Computed values

Calculations on rhombohedral Zr2InN in No. 160 with HSE (remark: without LO-TO splitting) yield a highest optical phonon frequency at Γ of 520 cm^-1.
With GGA-PBEsol, we obtain for rhombohedral CdHfN2 in No. 166 (ε_biax = -0.8% in the (0001) plane) (remark: without LO-TO splitting) a highest optical phonon frequency at Γ of 606 cm^-1.
Calculations on orthorhombic Sr2Ru4Si3Ge in No. 38 (at a pressure of 2.5 GPa) with GGA-PBEsol (remark: without LO-TO splitting) yield a highest optical phonon frequency at Γ of 414 cm^-1.
Calculations on tetragonal ordered Cd0.8Mg0.2Te in No. 119 with GGA-PBEsol (remark: without LO-TO splitting) yield a highest optical phonon frequency at Γ of 266 cm^-1.